Calculated properties

Crystal; Symmetry; System; Theory; Energy relative to the P3m1 ordering with 33% unlike pairs [meV/atom]
LiGeBiSe3; Pm; -; DFT-HSE06; 12.48
InAlBAs3; Pm; Pm order with 56% unlike pairs; DFT-r2SCAN; -48.53
Pt3SeS3Te2; P3m1; ordering with P3m1 symmetry, 67% of pairs unlike; RPA@r2SCAN; -10.98